B in place of Al paired with Sc in place of Al at the 180° domain wall on (11-20) in wurtzite AlN, the armchair inversion boundary, charge 0, defect at (0.333, 0.667, 0) and (-0.667, -0.333, 0) of the non-polar parent's cell, one defect per 107 Å² of wall by HSE06 on r2SCAN+rVV10 geometries (remark: not checked against measurements) => defect–wall interaction energy, with attraction counted as positive 0.254 eV, abs(E_domain 1 − E_domain 2) of the defect 0.000 eV
lanthanum replacing hafnium paired with a vacancy of oxygen at the 180-degree domain wall on (110) in polar orthorhombic (Pca21) HfO2, with the tetragonal pattern reversed and the polar layers in register, charge +1, defect at (0, 0, 0) and (0.25, -0.25, 0.25) of the non-polar parent's cell, 3-fold O site, one defect per 73 Å² of wall by r2SCAN on r2SCAN+rVV10 geometries (remark: not checked against measurements; the wall slides freely from some places; uncorrected for its images' field, which can attract the wall) => defect–wall interaction energy, with attraction counted as positive 1.153 eV
substitutional Ga on the Zn site at the 180° domain wall lying in the (21-30) plane of wurtzite ZnO, IDB* with kinks 2.5 u.c. apart, migration step = shift of the existing kinks, q = +1, A_wall = 89 Å² per defect by HSE06 on r2SCAN+rVV10 geometries (remark: not checked against measurements; uncorrected for its images' field, which can attract the wall) => defect–wall interaction energy, with attraction counted as positive 0.083 eV, abs(E_domain 1 − E_domain 2) of the defect 0.002 eV
vacancy on the O sublattice at the 180° ferroelectric domain wall on (100) in polar orthorhombic (Pca2₁) Hf0.5Zr0.5O2, tetragonal pattern preserved, polar layers aligned, layered cation ordering along c, charge state +2, defect at (0.25, 0.25, 0.25) in the nonpolar parent cell, 4-fold coordinated O site, one defect per 51 Å² of wall area by r2SCAN+rVV10 (remark: not checked against measurements; the periodic cell distorts the wall's potential step; the wall slides freely from some places; the fixed cell favours places midway through a step; uncorrected for its images' field, which can attract the wall) => defect–wall interaction energy, with attraction counted as positive 0.549 eV
interstitial H in the +1 charge state bonded to O at a (11-20) 180° domain wall in wurtzite-phase ZnO, inversion domain boundary of armchair type, q = +1, areal defect density 1/(116 Å²) by r2SCAN on r2SCAN+rVV10 geometries (remark: not checked against measurements; the defect partly reverses its neighbours; uncorrected for its images' field, which can attract the wall) => defect–wall interaction energy, with attraction counted as positive 0.326 eV, abs(E_domain 1 − E_domain 2) of the defect 0.000 eV
interstitial O at the 180° domain wall on (010) in polar orthorhombic (Pca21) HfO2, same tetragonal distortion in both domains, no polar-layer offset, q = -2, defect at nonpolar parent coordinates (0, 0, 0.5), 53 Å² of DW per defect by r2SCAN+rVV10 (remark: not checked against measurements; the defect partly reverses its neighbours; the defect changes its form as the wall passes; a layer can be half reversed, so the wall's places are only nominal; the extra O can hold its layer partly reversed; the wall slides freely from some places; uncorrected for its images' field, which can attract the wall) => defect–wall interaction energy, with attraction counted as positive 0.073 eV
substitutional aluminum at the Hf site in the 180° polarization domain wall lying on (010) in Pca2_1 HfO2, defect of charge -1 at (0, 0, 0) in paraelectric parent coordinates, one per 53 Å² of Pbca-like wall, tetragonal pattern inverted, polar layers unshifted by PBEsol on r2SCAN+rVV10 geometries (remark: not checked against measurements; uncorrected for its images' field, which can attract the wall) => defect–wall interaction energy, with attraction counted as positive 0.010 eV, abs(E_domain 1 − E_domain 2) of the defect 0.000 eV
substitutional O on the N site at the 180° domain wall lying in the (10-10) plane of wurtzite AlN, -2% in-plane (0001) biaxial strain, zigzag inversion domain wall IDB*, charge +1, wall coverage of one defect per 92 Å² by LDA on r2SCAN+rVV10 geometries (remark: not checked against measurements; uncorrected for its images' field, which can attract the wall) => defect–wall interaction energy, with attraction counted as positive 0.152 eV, abs(E_domain 1 − E_domain 2) of the defect 0.000 eV